Calculated properties

We ran ωB97M-V//ωB97X-D3(BJ) on the gas-phase formation of Zr(PH2)Cl3 and HCl from ZrCl4 and PH3 by protonolysis (remark: this method missed its lab check on transition metals' reaction enthalpies) and found that its Δ_rH(298 K) is 142.4 kJ mol⁻¹, its Gibbs free energy of reaction at 100 °C and 1 bar is 134.4 kJ mol⁻¹, its Gibbs free energy of reaction at 200 °C and 1 bar is 132.1 kJ mol⁻¹, its Gibbs free energy of reaction at 300 °C and 1 bar is 129.7 kJ mol⁻¹ and its Gibbs free energy of reaction at 400 °C and 1 bar is 127.1 kJ mol⁻¹.

When the reaction Ir(EtCp)(CO)2* → Ir(CO)2* + (EtCp)* on Ir(111) precovered with 7.4 O per nm² (slab cell with a surface area of 1.61 nm²) is calculated with harmonic transition-state theory on RPBE//rev-vdW-DF2 (remark: may be too fast, as any rise to the separated fragments isn't counted; the reactant is unbound in this method, so this means little), the log10 of the forward rate coefficient in s⁻¹ at 200 °C is 8.1, the log10 of the forward rate coefficient in s⁻¹ at 300 °C is 9.0 and the log10 of the forward rate coefficient in s⁻¹ at 400 °C is 9.7.

When a shorted capacitor of wurtzite Al0.67Sc0.33N (0001) between Mo(110) electrodes (8 cation planes thick, ordered alloy with zigzag chains of the rarer cation, at -2% biaxial strain, bcc Mo strained to fit the film, abrupt single-domain model) is calculated with RPBE on r2SCAN+rVV10 geometries (remark: the same calculation in HSE06 missed its lab check; the electrode is strained by up to 6.3%), the conduction-band offset from the electrode Fermi level (P away from the interface) is 0.98 eV, the Schottky barrier for electrons Φ_Bn (P toward the contact) is 1.59 eV, the Schottky barrier for holes Φ_Bp (P away from the contact) is 2.27 eV and the E_F − E_V at the interface that the polarisation points towards is 1.65 eV.

We ran RPBE//r2SCAN+rVV10 on the reaction PH3(g) → PH2* + H* (dissociative adsorption; PH2 goes to the Ga atom and H to the N atom) at two bonded surface atoms (bare Ga and bare N) on bare GaAs(110) surface (in-plane supercell area 1.35 nm²) (remark: r2SCAN+rVV10 missed its lab check on barriers) and found that its transition-state energy relative to the adsorbed state is 0.91 eV, its transition-state energy relative to the separated reactants is 0.70 eV and its reverse activation energy is 1.76 eV.

We ran RPBE ΔSCF on r2SCAN+rVV10 geometries on a C atom (in C5H5Ru; bonded to H, 2 C and Ru; one of 5 alike) of reacted RuCp2 (split into C5H5Ru (on Rh) and C5H5 (on Rh)) on bare Rh(111) (coverage 1.01 per nm²) (remark: not checked against measurements; other products may be lower) and found that its C 1s core-level shift relative to C bonded to H, 2 C and Ru in gas-phase RuCp2 (adsorbate-free surface's work function added) is -0.56 eV.

When Tl-doped GaSb (F-43m, 5.5×10²⁰ cm⁻³, 3.12% of Ga sites substituted) (periodic neutral dopants, pristine r2SCAN+rVV10 cell) is calculated with r2SCAN, the ⟨Δa/a⟩ expected on full cell relaxation is 0.264 % and the Δa/a per unit doping concentration is 4.80 Å^3.

We ran r2SCAN ΔSCF on HSE06 geometries on an O atom (bonded to 2 Si at 1.63 Å with an angle of 131°; 4.9 Å from the defect's centre; 5.5 Å into the amorphous SiO2 from the other interface) at an O vacancy (charge 0; 3.0 Å into the amorphous SiO2 from the interface) in a stack of amorphous SiO2 film on amorphous InGaZnO4 (remark: atoms' shifts narrowly missed their lab check; one small model of the interface; includes this model's interface dipole) and found that its O 1s chemical shift from the average binding energy in the bulk-like region of the amorphous InGaZnO4 in the absence of the defect is 1.53 eV.

We ran ωB97M-V/C-PCM//B3LYP-D4 with no outer waters on the aqueous speciation reaction [TeO(OH)2(H2O)] + H4SiO4 = [Te(H3SiO4)(OH)3] + H2O (ligand, in any protonation state: silicate) (remark: not checked against measurements, and ωB97M-V/SMD's mean absolute error on binding constants is 9.3 log units) and found that its base-10 logarithm of the equilibrium constant at 25 °C is 2.0.

When the Pd(001)/w-AlN(0001)/Pd(001) capacitor in short circuit (monodomain ferroelectric 8 cation layers thick, fcc Pd strained to be commensurate with it, sharp interfaces, layers indexed from the interface where P points into the film) is calculated with r2SCAN+rVV10 (remark: not checked against measurements), the g(E_F) for cation layer 1 is 0.0082 per eV per cation, the g(E_F) for cation layer 2 is 0.0020 per eV per cation, the g(E_F) for cation layer 3 is 0.00021 per eV per cation, the g(E_F) for cation layer 4 is 2.8e-05 per eV per cation, the g(E_F) for cation layer 5 is 6e-05 per eV per cation and the g(E_F) for cation layer 6 is 0.00061 per eV per cation.

When a surface Ga atom (bonded to 4 N, and to Ga of the adsorbate; 1.1 Å below the adsorbate-free surface's top heavy atom) beside reacted GaMe3 (split into CH3Ga (on Ga and N) and 2 × CH3 (on Ga)) on bare, unpassivated (10-10) GaN (adsorbate coverage of 1.01 per nm²) is calculated with PBEsol ΔSCF on r2SCAN+rVV10 geometries (remark: its lab check passed, but had no case like this; other products may be lower), the Ga 2p3/2 chemical shift referenced to the substrate's own Ga 2p3/2 line is 0.12 eV.

When a 6-atom Sn nanocluster on a single-layer 1T-SnS2 nanosheet (lowest-lying isomer found, unreacted with the support) is calculated with r2SCAN+rVV10 (remark: this method missed its lab check), the energy released per atom when isolated adatoms aggregate into the cluster (positive if exothermic) is 0.49 eV, the ΔE for detaching one adatom to infinite separation on the surface is 0.92 eV, the E_b/n relative to isolated gas-phase atoms (positive = bound) is 2.81 eV, the splitting energy into 4-atom + 2-atom adsorbed clusters is 1.01 eV and the splitting energy into 3-atom + 3-atom adsorbed clusters is 1.27 eV.

We ran PBE0-D3(BJ)//ωB97X-D3(BJ) on the gas-phase formation of SiHI3 and CH4 from SiHI2CH3 and HI by protonolysis and found that its Δ_rH(298 K) is -67.3 kJ mol⁻¹.

We ran rev-vdW-DF2 on AlH3(N(CH3)3) adsorbed on Al/Ni-terminated NiAl(110) precovered with 1.2 iPr-dad per nm² (1.64 nm² cell, iPr-dad: 1,4-diisopropyl-1,4-diazabutadiene) and found that its net atoms-in-molecules (AIM) charge of the adsorbate is 0.37 e, its adsorbate-induced work function change is -0.55 eV and its harmonic ν_max of the adsorbate is 3054 cm^-1.

We ran ωB97M-V/C-PCM//B3LYP-D4 on the aqueous cleavage of the Si-H bond of SiH(SiH3)2-H (a cluster model of silicon) by HF (no further explicit waters, etchant at 1 mol/L, direct path with no adduct) (remark: this method missed its lab check) and found that its relative Gibbs energy of the pre-reactive complex (25 °C, separated reactants as zero) is 22.4 kJ mol⁻¹, its free energy change at 25 °C from the separate reactants to the transition state for Si-F bond making, Si-H bond breaking and H transfer is 172.4 kJ mol⁻¹ and its ΔG of the product complex vs. separated reactants (25 °C) is -63.0 kJ mol⁻¹.

When wurtzite-type AlN with boron substituted on 4.17% and gadolinium on 4.17% of the cation sites (unstressed, one Al44B2Gd2N48 SQS, +P to −P along the lowest unconstrained path located, 48 f.u. switched) is calculated with r2SCAN (remark: not checked against measurements), the switching barrier E_b is 72.0 meV per formula unit.

We ran r2SCAN on an O atom (bonded to 3 Ga; to 2 Ga without the defect; 2.74 Å from the defect) at an O vacancy holding one H (charge +1; as H on metal; the missing O was bonded to 3 Ga; nearest metals Ga at 1.7 Å, Ga at 1.9 Å, Ga at 2.4 Å, Ga at 3.6 Å and Ga at 3.8 Å) in amorphous In-Ga-Zn-O (In:Ga:Zn = 1:4:1) (remark: such values missed their lab check; a learned potential made the glass) and found that its ¹⁷O quadrupolar coupling constant C_Q is 5.26 MHz and its η_Q is 0.68.